Simulation summary

formula  symmetry  theory  calculated band gap E$_g$ [eV]
CaCd3S4  Pmn21  HSE  2.82
Sr$_3$As$_4$Te$_3$  No. 13  HSE  0.83
ordered TaTe$_{1.5}$S$_{0.5}$  No. 164  r2SCAN+rVV10  0.00
V$_5$CuBiAg$_5$Cs$_{12}$Te$_{24}$  No. 22  r2SCAN+rVV10  0.37
Cr$_3$Tl$_2$O$_{12}$  No. 15  r2SCAN+U  1.60
Al1 Ga1 In2 O6  Cm  HSE  3.86
ordered In$_{0.5}$Al$_{0.5}$F$_2$  No. 15  HSE  3.20
CaBa$_2$TeO$_6$  No. 225  HSE  5.22
ZnPo  P63mc  HSE  0.54
ZrPt$_2$Ce$_8$O$_{20}$  No. 1  r2SCAN+U  1.14
Ca$_{15}$EuO$_{32}$  No. 139  PBE0  2.93
In$_2$IrSr  No. 63  rev-vdW-DF2  0.00